Q: What does DFT (PBE) give for the (0 0 1) GaCsS2-mC16 surface (slab thickness = 11.1 Å)?
A: The mean NN distance is 2.601 Å, the film thickness measured between the outermost atomic centers is 10.05 Å and the minimum nearest-neighbour distance is 2.141 Å.

Q: What does DFT (PBEsol) give for the (0 0 1) NbTiN2 surface (I41/amd) (slab thickness = 4.3 Å)?
A: The mean NN distance is 2.116 Å, the film thickness measured between the outermost atomic centers is 2.365 Å and the minimum nearest-neighbour distance is 2.094 Å.